Simulation summary

compound  space group  system  method  remark  result
NH3-assisted Ga-N hydrolysis step in aqueous etching of GaN (modeled by the Ga(OH)2(H2O)-NHGa(OH)2(H2O) cluster)  -  explicit solvation by 3 extra waters, 1 molar etchant, hydrolytic mechanism  LC-ωPBE-D3(BJ)/SMD//B3LYP-D4  this method missed its lab check; includes the metal's uptake of water; the metal may hold too few waters; forms with a further bridge, which can be much lower, were left out  Gibbs energy of the reactant complex relative to the separated reactants (25 °C) -27.3 kJ/mol; Gibbs energy of the transition state relative to the separated reactants (Ga-N breaks, 25 °C) 42.9 kJ/mol; Gibbs energy of the product complex relative to the separated reactants (25 °C) -36.9 kJ/mol
hexagonal La2O3  P-3m1  Y on La's site, net spin 0 μB at charge 0 and 1 μB at charge -1  HISS  -  mass-weighted displacement ΔQ between the charge states (0/-1) 3.31 amu^½ Å; largest displacement of an atom between the charge states (0/-1) 0.18 Å
a-InGaZnO4  -  In atom (neighbours O at 2.15, 2.18, 2.18, 2.26 and 2.30 Å; H at 1.89 Å; nearest metal Ga at 3.02 Å; 1.89 Å from the defect) at interstitial H (charge -1; as H on metal; nearest metals In at 1.9 Å, In at 1.9 Å, Ga at 2.8 Å, Ga at 2.8 Å and Zn at 3.2 Å)  HSE06 ΔSCF on r2SCAN geometries  not checked against measurements; a learned potential made the glass; usually not the lowest form at this charge; includes a lasting rearrangement of the glass; without the cell's charged background, about 0.2 eV higher per unit of positive charge  core-level In 3d binding-energy shift (relative to its element's mean in the defect-free film) 0.03 eV
product complex of the gas-phase protolysis InCp + HCOOH → In(HCOO) + CpH  -  spin multiplicity 1  ωB97M-V//ωB97X-D3(BJ)  not checked against measurements  enthalpy at 298 K relative to the separated reactants -30.7 kJ/mol
gas-phase DI process SnH2(OH) + e⁻ → OH + [SnH2]⁺ (loosely bound adduct of its fragments) + 2 e⁻  -  -  CCSD(T)//ωB97X-D3(BJ)  not checked against measurements  thermochemical threshold energy at 0 K 10.48 eV
bare Ru(0001)  -  reaction [C5H9O2]* + Hf(NMe2)4 → NMe2* + [C5H9O2]Hf(NMe2)3* (Hf(NMe2)4 = tetrakis(dimethylamido)hafnium) at a full inhibitor layer of pivalic acid (bound by tBuCOOH → C5H9O2* + ½ H2; 3.8 per nm²), less one molecule per cell,, 1.57 nm² cell  r2SCAN+rVV10  not checked against measurements  transition-state energy (relative to the separated reactants) 0.70 eV; activation barrier (from the adsorbed state) 1.89 eV
lithium–silicon neutral-atom pair in isolation  -  lowest-lying state found, classical elastic scattering, repulsive part of the interaction, vs. relative kinetic energy  scalar-relativistic CCSD(T)  not checked against measurements  momentum-transfer cross section (at 100 eV) 1.36 Å²; momentum-transfer cross section (at 300 eV) 0.650 Å²; momentum-transfer cross section (at 1000 eV) 0.219 Å²; momentum-transfer cross section (at 3000 eV) 0.0659 Å²
SiO2(101) surface (α-cristobalite) bearing 4.9 OH/nm² as single silanols  -  reaction O-InMe2* + O3 → O-InMe(OOOMe)* (oxidant's insertion; following O-H* + InMe3 → O-InMe2* + CH4; the grafted In is bonded to one O and one OH of the surface), A = 1.63 nm² per surface cell  r2SCAN+rVV10  not checked against measurements; the surface has already gained unpaired spins  adsorption energy before reaction (negative if bound) -0.63 eV
rutile TiO2 with 1 Al_Ti and 1 H_i per 8-f.u. cell  -  lowest-energy configuration found, (110) film epitaxially strained to SnO2, space group P1, ideal rutile axes with a ≤ b, single domain at 0 K and constant strain  LDA  the same calculation in r2SCAN+rVV10 missed its lab check; the cell is polar, so this may be a frozen ferroelectric's response; r2SCAN+rVV10 missed a lab check of how strain shifts anatase's soft mode; undoped rutile TiO2 comes out much too soft  polarization induced by 1 MV/cm (normal to the film, in the softer sense) 4.75 μC/cm²; energy density stored at 1 MV/cm (normal to the film, in the softer sense) 2.34 J/cm³
a-HfO2 with an OH site density of 6.7 sites/nm²  -  reaction O-H* + Hf(NMe2)4 → O-Hf(NMe2)3* + HNMe2 (Hf(NMe2)4 = tetrakis(dimethylamido)hafnium) at a full inhibitor layer of (diethylamino)trimethylsilane (bound by SiMe3(NEt2) + H* → SiC3H9* + C4H11N; 2.5 per nm²), 1.19 nm² supercell, gas pressure 10 Pa  transition-state theory on r2SCAN+rVV10  not checked against measurements; one patch of a glass that a learned potential made; the top may be a constrained point on the way into the layer; with estimated vibrations  Arrhenius activation energy of the reaction from the adsorbed state (250 °C) 1.55 eV; log10 of the prefactor of the reaction from the adsorbed state in s⁻¹ (250 °C) 9.9; log10 of the rate constant of the reaction from the adsorbed state in s⁻¹ (250 °C) -5.1; log10 of the reaction probability per collision (250 °C) -16.8
superlattice of alternating rutile TiO2 and HfO2 layers in the (001) orientation  -  1 and 3 cation planes in turn, stress-free, space group Cmmm, the ideal rutile cell's axes a ≤ b  PBEsol  not checked against measurements  lattice constant a 4.769 Å; lattice constant b 4.769 Å; lattice constant c 3.148 Å; volume per formula unit 35.81 Å³; largest deviation of a cell angle from 90° 0.1 degrees
4-atom Ta cluster on clean W2N(001) in the tetragonal β-Mo2N structure type  -  most stable configuration found, no reaction with the surface  r2SCAN+rVV10  this method missed its lab check; rests on an intact structure that is metastable against reacting with the surface; the slab's magnetism may be an artefact; the surface is metastable, as it has a lower form  binding energy per atom against isolated adatoms (positive if bound) 0.79 eV; energy to detach one atom as an isolated adatom 1.49 eV; energy per atom relative to the bulk metal 0.79 eV; binding energy per atom against free atoms (positive if bound) 7.51 eV; energy to split into adsorbed clusters of 2 and 2 atoms 2.07 eV
Si0.5Ge0.5(100)-(2×1):H with one H per dimer atom  -  Ru atom (in O3Ru; bonded to 3 O, and to Ge of the surface) of reacted RuO4 (split into O3Ru (on Ge and Si) and O (on Si)), coverage = 0.82/nm2  HSE06 ΔSCF on r2SCAN+rVV10 geometries  not checked against measurements; one random arrangement of the alloy; other products may be lower; less sure, as electrons probably drifted into a level that the hole pulls down; less sure for a transition metal in a compound  core-level Ru 3d5/2 binding-energy shift (relative to Ru bonded to 4 O in gaseous RuO4) -8.05 eV
Al(CH3)3 adsorbed on the Al/Ni-terminated NiAl(110) surface  -  -  detailed balance with unit sticking on rev-vdW-DF2  this method missed its lab check on binding energies  log10 of the desorption rate constant in s⁻¹ (200 °C) 8.6; log10 of the desorption rate constant in s⁻¹ (300 °C) 10.2; log10 of the desorption rate constant in s⁻¹ (400 °C) 11.2
β-Si3N4  -  vacancy–Si complex (V_N–Si_N), charge 0, on the N site with 3 Si at 1.73 Å and the N site with 3 Si at 1.73 to 1.74 Å, atom: N with 3 Si at 1.72 to 1.73 Å, 4.9 Å from the defect  r2SCAN  leaves out electrons in basins with no nucleus  Bader charge of N (ground state) -2.31 e; change in the Bader charge of N (from the perfect crystal) 0.00 e
F on O's site in amorphous In-Ga-Zn oxide (In:Ga:Zn = 2:1:1)  -  mean over sites, Fermi level at the conduction band minimum, against ½F2 and ½O2  HISS  a learned potential made the glass; not checked against measurements; the sites that gave a value needn't be typical; some sites trap no further electrons; some of its traps are shallow in r2SCAN, and may ionise in a larger cell  formation energy (charge -1) 0.62 eV